According to PBEsol, LaSn (space group Pm-3m, no. 221) (remark: without LO-TO splitting) has a top optical phonon of 110 cm⁻¹.
According to PBEsol, Ir5Co (space group C2/m, no. 12) (parallel spin alignment) has a volume of 14 Å³ per atom.
According to r2SCAN, FeRh2Se4 (space group P-1, no. 2) has a net moment of 0.0 μB per atom.
According to PBEsol, ordered Cs0.5Rb0.5InBr2 (space group C2, no. 5) (ordered, space group C2, 67% unlike pairs) has an energy relative to the C2 order with 100% unlike pairs of -2.535 meV/atom.